First-principles data

DFT-r2SCAN predicts that 193Ir Mössbauer spectroscopy of Ti₃Ir₂CuGaAl₂ (No. 38) has a quadrupole splitting (Ir) of 3.13 mm/s, a field gradient Vzz (Ir) of 19.9 ×10²¹ V/m² and a field gradient's asymmetry (Ir) of 0.36.
r²SCAN with spin–orbit coupling gives Cr₃Al (No. 223) a magnetic anisotropy constant of 0.42 MJ/m³ and a magnetic anisotropy energy of 0.051 meV per magnetic atom.
r²SCAN with HSE06 band edges gives the point defect Sc(Hf) in Th3P4-type hafnium(IV) nitride (host decomposition products as atomic reservoirs) a formation energy with Fermi level in mid gap of 0.62 eV.
DFT-r2SCAN gives Sc4OsCd3 (P4/mmm) a field gradient Vzz (Os) of 13.6 ×10²¹ V/m², a field gradient's asymmetry (Os) of 0.00, a quadrupole coupling size (Os) of 284 MHz and a highest NQR line (Os) of 142 MHz.
DFT-r2SCAN gives Ti₃PdIn₂ (No. 123) a Curie Weiss temperature of 199 K and a fastest magnon speed of 33 km/s.
r²SCAN+rVV10 with HSE06 band edges predicts that a BAs(100)/LaOCl(001) heterostructure has a valence offset (film less substrate) of 4.13 eV and a conduction offset (film less substrate) of 0.28 eV.
r²SCAN+rVV10 predicts that IrBr₃Cl (No. 9) has a field gradient Vzz (Ir) of -13.9 ×10²¹ V/m², a field gradient's asymmetry (Ir) of 0.26, a quadrupole coupling size (Ir) of 275 MHz and a highest NQR line (Ir) of 139 MHz.
DFT-HSE06 predicts that Ce₂AgO₂S₂ (No. 164) has a sizes of the largest moments within atomic spheres (Ce) of 0.53 μB.
DFT-r2SCAN gives 193Ir Mössbauer spectroscopy of LaIr₂Si₂N (No. 139) a quadrupole splitting (Ir) of 0.65 mm/s, a field gradient Vzz (Ir) of 4.22 ×10²¹ V/m² and a field gradient's asymmetry (Ir) of 0.00.
r²SCAN+rVV10 gives NbOF3 (Aem2) a rms displacement along one axis at 298 K (Nb) of 0.077 Å, a rms displacement along one axis at 298 K (O) of 0.105 Å and a rms displacement along one axis at 298 K (F) of 0.120 Å.
r²SCAN+rVV10 predicts that CaAu2Cl8 (C2/c) has a quadrupole coupling size (Au) of 34.5 MHz and a highest NQR line (Au) of 18.6 MHz.
DFT-r2SCAN gives SrGaF6 (R-3m) a spin wave stiffness of 281 meV Å² and an exchange stiffness of 1.1 pJ/m.
DFT-r2SCAN gives CaMgPtGa₂ (No. 44) a field gradient Vzz (Pt) of 15.0 ×10²¹ V/m² and a field gradient's asymmetry (Pt) of 0.84.
r²SCAN+rVV10 and r²SCAN predicts that BaInAlTe4 (P4/nbm) has a hole polaron mass of 1.2 m_e.
DFT-r2SCAN predicts that La₂FeIr₂ (No. 71) has a field gradient Vzz (Ir) of 28.8 ×10²¹ V/m², a field gradient's asymmetry (Ir) of 0.82, a quadrupole coupling size (Ir) of 569 MHz and a highest NQR line (Ir) of 315 MHz.
r²SCAN with HSE06 band edges predicts that the point defect S(F) in Mg₂(BO₃)F (No. 62) (defect formation energy minimized over growth conditions) (remark: further charges may be stable) has a formation energy with Fermi level at valence band top (charge +2) of 0.68 eV.
HSE06 with spin–orbit coupling gives positive charge carriers (holes) in 33R-silicon carbide a highest power factor over relaxation time (600 K) of 30 ×10¹⁰ W/(m K² s).
r²SCAN+rVV10 gives SiO₂(101) [P4₁2₁2] covered by ZnGeN₂(010) a work of separation of 1.41 J/m² and an interface dipole of -0.30 eV.
r²SCAN+rVV10 with HSE06 band edges predicts that the point defect C(N) in Ba₃Sr₃Sb₂N₂ (No. 194) has a classical barrier to nonradiative capture (hole capture at charge -1) of 0.26 eV and an emission peak if radiative (hole capture at charge -1) of 0.58 eV.
DFT-HSE06 predicts that the Hᵢ–Oᵢ center in baddeleyite (zirconium dioxide) has a binding energy (positive if they attract) (Fermi level at the host's own trapped hole's level) of -0.17 eV.
r²SCAN+rVV10 predicts that AlF₃(01-12) covered by Ge₄As₂Te₇(0001) has an interface dipole of -0.25 eV.
r²SCAN+rVV10 with HSE06 band edges gives C on F's site in Sc2CF2 (P-3m1) (in the growth that favours it most) (remark: further charges may be stable) a formation energy with Fermi level at valence band top (charge +2) of 0.41 eV.
r²SCAN with HSE06 band edges predicts that the point defect Nb(Al) in Ba₂AlNbO₆ (barium aluminum niobate) (No. 225) (remark: further charges may be stable) has a transition level above valence band (+2/+1) of 3.72 eV, a transition level below conduction band (+2/+1) of 0.77 eV, a transition level above valence band (+1/0) of 3.80 eV, a transition level below conduction band (+1/0) of 0.69 eV, a transition level above valence band (0/-1) of 3.87 eV and a transition level below conduction band (0/-1) of 0.62 eV.
DFT-r2SCAN gives amorphous Al0.8Si0.2O1.6 on InGaAs2 (remark: a learned potential made the glass; this method failed its lab check) an insulator density of 2.727 g/cm³ and an insulator's optical permittivity of 2.516.